{"formula": "chalcopyrite MgSiAs2", "case": "P replacing Si (P_Si)", "xc": "the study of a defect in HSE06 (with r2SCAN's lattice and size correction)", "P donor level below the conduction band minimum (HSE06) [eV]": 0.24, "HSE06 acceptor ionisation energy of the defect, measured from the top of the valence band [eV]": 1.57, "ionisation energy of the defect's deepest level with respect to the nearer band edge (HSE06) [eV]": 0.24}